First-principles data

Ti2SiMoC4 (P3m1) / LDA (remark: doubtful: it includes the strain energy of another functional's geometry) / E_form: 0.1 eV/atom
Ca3GaO (Pm-3m), -1.6% biaxial strain in the (001) plane / r2SCAN (remark: without LO-TO splitting) / highest optical phonon frequency at Γ: 342 1/cm
ordered FrNaTe0.75Se0.25 (I4mm), +3% [110] uniaxial strain / r2SCAN / min. optical phonon freq. at Γ (imag. as negative): 26.76 1/cm
Pb3Si2 (R-3m) / PET-OMat-S (machine-learned potential) / min. optical phonon freq. at Γ (imag. as negative): 13.62 1/cm
AlIn3SnO8 (Cm) / PBEsol / S-wave velocity of the polycrystalline material: 2.818 km/s / Θ_D (elastic): 394.4 K
FeNi2Te4 (C2/m), at 10 GPa / HSE06 / min. optical phonon freq. at Γ (imag. as negative): 59.99 1/cm
Ga3AlP3N (Pm) / PBEsol / G_VRH: 56.88 GPa / aggregate Young's modulus Y (VRH): 143.5 GPa / highest zone-center phonon frequency of the computed cell: 522.7 1/cm / energy relative to the composition-weighted average of Ga3AlP4 and Ga3AlN4 in their Pm forms: 112.7 meV/atom / Poisson's ratio (Voigt–Reuss–Hill average): 0.262 / Vickers hardness H_V from an empirical formula: 8.589 GPa
ScFeGa5 (P4/mmm) / PBEsol / mean atomic volume: 16 Å3/atom
CaN2Cl2 (C2/m), +2.4% biaxial strain in the (001) plane / DD-r2SCANH / computed E_g: 10.0 eV
YAgSn (P-6m2) / PBEsol / mean atomic volume: 23 Å3/atom
ordered Na0.8Cs0.2I (Immm) / PBEsol / electron effective mass: 0.29 mₑ
PtRhB2 (I-4m2), P = 3 GPa / r2SCAN+D3(BJ)+SOC / density of states N(E) averaged over approximately E_F ± 0.2 eV: 0.460 states/eV per atom / mean carrier speed at the Fermi energy: 4.826 10⁵ m/s
Bi2S3 (C2/m) / LDA / min. optical phonon freq. at Γ (imag. as negative): 47.53 1/cm
IrPt3Sn8 (Pm-3m) / MACE-MPA-0 (machine-learned potential) / G_VRH: 27.06 GPa / aggregate Young's modulus Y (VRH): 73.46 GPa / highest zone-center phonon frequency of the computed cell: 154.2 1/cm / energy relative to the composition-weighted average of PtSn2 and IrSn2 in their Fm-3m forms: -9.958 meV/atom / Poisson's ratio (Voigt–Reuss–Hill average): 0.357 / polycrystalline longitudinal sound velocity: 3.425 km/s
NaAgCd4Ga2Se8 (Pm) / PBEsol / direction-averaged hole mass m_h (harmonic mean): 0.234 mₑ / G_VRH: 14.12 GPa / aggregate Young's modulus Y (VRH): 38.61 GPa / highest zone-center phonon frequency of the computed cell: 256.5 1/cm / energy relative to the composition-weighted average of AgCd2GaSe4 and NaCd2GaSe4 in their Pmn21 forms: 2.765 meV/atom / Poisson's ratio (Voigt–Reuss–Hill average): 0.368
CuCoPd2As2 (P-4m2) / HISS (remark: doubtful: the cell isn't fully relaxed) / mean atomic volume: 15 Å3/atom
WTiRuNi (Pmmm) / PET-OMat-S (machine-learned potential) (remark: without LO-TO splitting) / highest optical phonon frequency at Γ: 289 1/cm
CaO2 (C2/c), +2% uniaxial strain along [010] / SOGGA11 / average ε_∞: 3.225 / directionally averaged long-wavelength refractive index: 1.796; vs observed: unstrained CaO2 (tetragonal, I4/mmm): refractive index = 1.895 (at 589 nm)
BaCaFe (P2_1/m) / PET-OMat-S (machine-learned potential) (remark: without LO-TO splitting) / highest optical phonon frequency at Γ: 175 1/cm
HfO2 (Pa-3), cell parameters taken from RuO2 / HSE06 / min. optical phonon freq. at Γ (imag. as negative): -253.4 1/cm
CaNiZnAl2 (I4mm), cell parameters taken from SrNiZnAl2 / rVV10+U / density of states N(E) averaged over approximately E_F ± 0.2 eV: 0.604 states/eV per atom
NbHfTaC3 (Imm2) / PBEsol / computed E_g: 0.0 eV
ordered In0.75Ga0.25Se0.5S0.5 (Cm) / HLE16 (remark: doubtful) / electron effective mass: 0.36 mₑ
Bi3InS6 (R3m), under biaxial strain of +4.5% in the (0001) plane / r2SCAN+D3(BJ) / min. optical phonon freq. at Γ (imag. as negative): 17.13 1/cm